First-principles data

The (10-11) surface of Ti4Ir2Co [R-3m] (10.9 Å film) was studied in HSE06 (remark: doubtful), where its work function equals 3.48 eV.

The (100) surface of CrB-type VB [Cmcm] (9.0 Å film) was studied in LDA, where its work function equals 4.39 eV.

The (0001) face of Rh₃Ru [P6₃/mmc] (t_film = 4.3 Å) was studied in r2SCAN+SOC, where its work function equals 5.20 eV.

Within HSE12, the (110) face of Ru₂Ti₃ [P4/mmm] (t_film = 4.3 Å) is found to have a work function of 4.17 eV.

The (100) face of Fe₂Sn₁₃ [P1̄] (t_film = 13.6 Å) was studied in LDA, where its work function equals 4.40 eV.

The (001) face of Pt₂Ta [Immm] (t_film = 12.7 Å) was studied in r2SCAN, where its work function equals 5.21 eV.

Within r2SCAN+SOC, the (110) surface of Ag4Zn5Al [P4/mmm] (7.9 Å film) is found to have a work function of 4.34 eV.

A (001)-oriented film of GeNi₃Si₂ (thickness ≈ 8 Å, indexed as {101} in the underlying tetragonal cell, Pt substituted for the outermost Ni) was studied in optB88-vdW, where its work function equals 5.11 eV.

Within r2SCAN, the (100) face of RuSi₃Th [I4mm] (t_film = 4.2 Å) is found to have a work function of 4.24 eV.

The (010) surface of MgZrNi2 [Amm2] (10.1 Å film) was studied in PBEsol, where its work function equals 3.84 eV.

Within r2SCAN+rVV10, a sheet of MnGeSe4 [P2/m] (2 layers) is found to have a work function of 5.73 eV.

The (110) face of CoPdTiZr [P4mm] (t_film = 6.3 Å) was studied in HISS, where its work function equals 3.73 eV.

Within PBEsol, the (100) face of CeRu₄Sn₆ [I4̄2m] (t_film = 10.3 Å) is found to have a work function of 4.28 eV.

Experiment gives Si2Ti (Fddd) a work function of 4 eV. The (110) face of C49 Si₂Ti [Cmcm] (t_film = 10.2 Å) was studied in HSE12s, where its work function equals 3.29 eV.

A (101̄0)-oriented film of CuPbY (approximately 8 Å thick, with Au on the outermost Cu sites) was studied in MS0, where its work function equals 4.73 eV.

A (101)-oriented film of CuIn₄Ni (around 7 Å thick, {111} surface in the parent cubic setting) was studied in optPBE-vdW, where its work function equals 4.28 eV.

The (001) face of AsCrSe [P2₁3] (t_film = 6.0 Å) was studied in PBEsol, where its work function equals 4.68 eV.

Within r2SCAN, the (001) face of NP-LaPdSn (t_film = 11.9 Å) is found to have a work function of 2.93 eV.

The (010) face of BaIr₂Sn₂ [Fddd] (t_film = 11.5 Å) was studied in PBEsol, where its work function equals 3.84 eV.

Within HSE06, the (10-10) surface of TaReSi [P-62m] (11.8 Å film) is found to have a work function of 4.69 eV.

Within HSEsol, the neutral point defect V(Se) in a sheet of Nb₃Se₂ (supercell size: 45 atoms) is found to have a work function of 4.08 eV.

A freestanding sheet of HfNbS₆Sn [P312] (number of layers: 1) was studied in rev-vdW-DF2, where its work function equals 5.96 eV.

Within PBEsol, the point defect N(S) in a sheet of S₂Zr (1 in every 24 substituted) (remark: doubtful) is found to have a work function of 6.71 eV.

The (110) face of SSb₄Sc₅ [I4/mmm] (t_film = 11.4 Å) was studied in HSE06, where its work function equals 3.92 eV.

Within r2SCAN, the (0001) face of Co₄Fe₃Ge₂ [P3̄m1] (t_film = 14.8 Å) is found to have a work function of 4.00 eV.

The (101̄0) face of Fe₃RuTa₂ [P6₃/mmc] (t_film = 8.2 Å) was studied in PBEsol, where its work function equals 4.40 eV.

Within PBEsol, the (100) face of Ni₈Ti [I4/mmm] (t_film = 3.7 Å) is found to have a work function of 4.71 eV.

The (112̄0) face of GaGeMg₄Pt₂ [P6̄m2] (t_film = 6.5 Å) was studied in HSE06, where its work function equals 4.12 eV.

The (100) face of AlPt₈ [I4/mmm] (t_film = 8.3 Å) was studied in LDA, where its work function equals 5.30 eV.

A (0001)-oriented film of Au₃Sb₂ (around 8 Å in thickness) was studied in HSE06 (remark: doubtful: the k-mesh, or the interpolation on it, may be too coarse), where its work function equals 4.10 eV.

Within HSE06, a (100)-oriented film of CuFePd₂ (thickness ≈ 8 Å, indexed as {110} in the underlying tetragonal cell, Ni substituted for the outermost Cu) is found to have a work function of 4.57 eV.

The (0001) surface of ScIr2Ga4 [R-3m] (6.9 Å film) was studied in r2SCAN+D3(BJ)+SOC, where its work function equals 4.35 eV.